Pb4S2TeSe (Fmm2, orthorhombic) by DFT (PBE) (remark: doubtful: it includes the strain energy of another functional's geometry) -> excess enthalpy over a mechanical mixture of Pmm2 Pb2STe and Pmm2 Pb2SSe 7.397 meV per atom